DFT results

According to r2SCAN, Cd1 Ga1 N1 O1 (Pca2_1) (at 300 K) has an a-axis phonon thermal conductivity κ_ph of 13 W m-1 K-1, a κ_L along b of 12 W m-1 K-1 and a lattice part of the thermal conductivity along c of 17 W m-1 K-1.
At the r²SCAN + SOC level, mobile electrons in ordered Cd0.5Zn0.5Te0.75Se0.25 (C2) shows a thermopower at 600 K for a doping level of 1e+18 cm⁻³ of -299 μV/K and a thermopower at 600 K for a doping level of 1e+19 cm⁻³ of -129 μV/K.
At the r2SCAN level, chalcopyrite ZnGeP2 (I-42d) shows a Zn phonon band center of 156 cm^-1, a Ge phonon band center of 198 cm^-1 and a P phonon band center of 314 cm^-1.
According to r2SCAN, erbium selenite (P-1) (remark: 4f levels left out) has a formation energy relative to the convex hull of 0.0 meV/atom and a mass density of 5.70 g cm⁻³.
At the HSE06 + SOC level, hole carriers in In1 Mg2 N4 P1 (Pmn2_1) shows a thermopower at 600 K for a doping level of 1e+18 cm⁻³ of 735 μV/K, a thermopower at 600 K for a doping level of 1e+19 cm⁻³ of 537 μV/K, a thermopower at 600 K for a doping level of 1e+20 cm⁻³ of 339 μV/K and a thermopower at 600 K for a doping level of 1e+21 cm⁻³ of 149 μV/K.
At the r²SCAN+U level, cesium manganate (Pnma) (remark: without LO-TO splitting) shows a highest Γ-point phonon frequency of 930 cm^-1.
At the r2SCAN level, Cs1 F8 Os1 (P4/nmm) shows a Cs phonon band center of 58 cm^-1, an Os phonon band center of 210 cm^-1 and a F phonon band center of 354 cm^-1.
At the r2SCAN level, Al2 P2 Sr1 (P6_3/mmc) (at 600 K) shows an a-axis phonon thermal conductivity κ_ph of 6.0 W m-1 K-1, a κ_L along b of 6.0 W m-1 K-1 and a lattice part of the thermal conductivity along c of 4.2 W m-1 K-1.
At the r²SCAN + SOC level, electrons in MgGa2TeO6 (C2/c) shows a thermopower at 900 K for a doping level of 1e+18 cm⁻³ of -670 μV/K, a thermopower at 900 K for a doping level of 1e+19 cm⁻³ of -472 μV/K, a thermopower at 900 K for a doping level of 1e+20 cm⁻³ of -276 μV/K and a thermopower at 900 K for a doping level of 1e+21 cm⁻³ of -97 μV/K.
According to r²SCAN+rVV10 and r²SCAN, Ag1 La1 S2 Se1 Sr1 (Cmcm) has a strongest infrared line wavenumber of 161 cm^-1, an IR intensity of the most intense mode of 468 km/mol, a combined IR intensity of all vibrational modes of 1872 km/mol and a wavenumber of the highest-lying longitudinal polar phonon of 275 cm^-1.
At the r2SCAN level, Al1 P3 Si1 (Pnma) shows an ion-clamped dielectric constant of 12.0, an ε_ion of 5.44, a refractive index of 3.46, a birefringence of 0.121, a sub-bandgap reflectance of 0.304 and an α_e of 16.7 Å³ per formula unit.
At the HSE06 + SOC level, SrPdSi (P213) shows a Seebeck coefficient α at 300 K without doping of 8 μV/K, a Seebeck coefficient α at 600 K without doping of 17 μV/K and a Seebeck coefficient α at 900 K without doping of 25 μV/K.